First-principles data

According to MACE-MPA-0 (machine-learned potential), the (100) surface of Ga2AlSb3 (Cmc21) (19.4 Å film) has a surface energy γ of 0.40 J m⁻².
At the HSE level, the (010) surface of Mg3LaY2Ir3 (Amm2) (12.5 Å film) shows an average DOS within approximately ±0.2 eV of the Fermi level of 0.362 states/eV per atom.
At the r²SCAN level, orthorhombic InGa2NAs2 (Imm2, #44) shows an E_f of -0.20 eV atom⁻¹.
At the GGA-PBEsol level, Ba2Bi (I4/mmm) shows an E_f of -0.82 eV atom⁻¹.